Within r2SCAN, lanthanum incorporated on the uranium sublattice (La_U) (18-fold site) in BCo₄U (space group P6/mmm, No. 191) (1 in 6) (remark: doubtful) is found to have a mean density of states in a window of roughly ±0.4 eV centred on EF of 0.873 states/eV per atom, a spin polarization P close to the Fermi level of -52.05 %, a net spin magnetisation per cell of 11.37 μB and a largest local spin magnetic moment μ_spin of 2.279 μB.

Within rVV10, tin incorporated on the indium sublattice (Sn_In) (4-fold site) in AlIn₃Se₆ (space group Cm, No. 8) (1 in 12) (remark: doubtful) is found to have a ΔE_sub of 0.35 eV.

The (110) face of antifluorite lithium sulfide (4.0 Å film) was studied in r2SCAN, where its γ_surf equals 0.56 J m-2.

Within PBEsol, N₉W₈Zn (space group R3m, No. 160) (close pair) (remark: doubtful: the average over energy may be far from the value at the Fermi level itself, and can even change the other way) is found to have a mean density of states in a window of roughly ±0.4 eV centred on EF of 0.402 states/eV per atom.

Within HSE06, germanium incorporated on the phosphorus sublattice (Ge_P) in BiO₅PPb (space group P1̄, No. 2) (1 in 6) is found to have a lattice parameter along the a axis of 5.932 Å, a lattice constant b of 7.037 Å, a c-axis lattice parameter of 7.031 Å, an average bond length at the dopant site (4 nearest neighbors) of 1.756 Å and a volume change per atom of 0.160 %.

Within HSE06, Ir₂RuSi₂ (space group P3̄m1, No. 164) is found to have a mean density of states in a window of roughly ±0.2 eV centred on EF of 0.353 states/eV per atom.

Within MACE-MPA-0 (machine-learned potential), AgAl₃CoNi (space group I4/mmm, No. 139) is found to have a formation energy per atom of -0.42 eV per atom.

Germanium incorporated on the gallium sublattice (Ge_Ga) (site 1 of 3) in AsGa₃In₃P₅ (space group Pm, No. 6) (1 in 6) was studied in MS-PBEl (remark: doubtful: it includes the strain energy of another functional's geometry), where its ΔE_sub equals 1.37 eV.

Ca₂Ge₄InLa₂Sn (space group P2/m, No. 10) was studied in PBEsol, where its formation energy per atom equals -0.73 eV per atom.

Within r2SCAN, a neutral vacancy on the hafnium sublattice (V_Hf) in HfPdRhSn (space group F4̄3m, No. 216) (32-atom cell, from the pure elements) is found to have a formation enthalpy of 2.03 eV.

Bromine incorporated on the tellurium sublattice (Br_Te) in Bi₃Pt₂Te (space group P3̄, No. 147) (1 in 6) was studied in r2SCAN, where its lattice parameter along the a axis equals 8.103 Å, its c-axis lattice parameter equals 5.687 Å, its average bond length at the dopant site (3 nearest neighbors) equals 2.663 Å and its volume change per atom equals -0.356 %.

Within r2SCAN-L, a neutral interstitial hydrogen atom (Hᵢ) in C₂SiTa₄ (space group Cmcm, No. 63) (42-atom cell) is found to have a mean density of states in a window of roughly ±0.4 eV centred on EF of 0.374 states/eV per atom.

Within r2SCAN+SOC, Al₈CaSr₃ (space group R3m, No. 160) is found to have a mean density of states in a window of roughly ±0.4 eV centred on EF of 0.500 states/eV per atom.

Within mBEEF, a neutral Pm interstitial in Pm2O3 (space group P-3m1) (30-atom cell) (remark: doubtful; 4f moments left out) is found to have a net spin magnetisation per cell of 0.626 μB and a largest local spin magnetic moment μ_spin of 0.243 μB.

Within optB88-vdW, CdTe₄Zn₃ (space group Pmm2, No. 25) is found to have a conduction-band effective mass of 0.07 m_0.

Carbon incorporated on the phosphorus sublattice (C_P) in CuPZr₄ (space group P4/mcc, No. 124) (1 in 4) was studied in PBEsol, where its ΔE_sub equals 3.08 eV.

La₄NiPd (space group P4/mcc, No. 124) was studied in r2SCAN (remark: doubtful: it includes the strain energy of another functional's geometry), where its formation energy per atom equals -0.32 eV per atom.

Within GAM, AgAu₅Cu₁₀ (space group Immm, No. 71) is found to have a V/N of 15.0 Å³/atom.

The (010) surface of BaPdO3 (space group C2/m) (8.4 Å film) was studied in PBEsol, where its ionisation energy equals 4.94 eV.

Within PET-OMAD-S+D3(BJ) (machine-learned potential), the (11-20) surface of LiLuSTe (space group P3m1) (6.1 Å film) is found to have a γ_surf of 0.88 J m-2.

Within PBEsol+DMFT, vanadium incorporated on the cadmium sublattice (site 1 of 3) in Cd₅MgTe₆ (space group R3, No. 146) (1 in 10) is found to have a largest lasting magnetic moment of any d shell in the paramagnetic regime of 2.961 μB and a largest unscreened (instantaneous) d-shell local moment of 3.076 μB.

Within HSE06, a neutral lanthanum-on-rhodium antisite (La_Rh) in FLaPRh (space group P4/nmm, No. 129) (32-atom cell, from the pure elements) (remark: doubtful: it includes the strain energy of another functional's geometry) is found to have a formation enthalpy of 3.36 eV.

A neutral vacancy on the strontium sublattice (V_Sr) in AsHSr (space group P2₁/m, No. 11) (48-atom cell) was studied in HSE06, where its computed maximum gap around the Fermi energy equals 1.366 eV and its computed energy gap between occupied and unoccupied states equals 0.000 eV.

Within r2SCAN, Bi substituting for Zr in a sheet of HfZrS2Se2 (16.7% Bi) is found to have a work function of 6.51 eV.